tetragonal Bi2LaPd (I4/mmm) was studied in r2SCAN+rVV10, where its band centre from the Fermi level (filled shells, Bi 6s) equals -10.98 eV, its electrons per atom (filled shells, Bi 6p) equals 3.3 and its band centre from the Fermi level (filled shells, Bi 6p) equals -2.63 eV.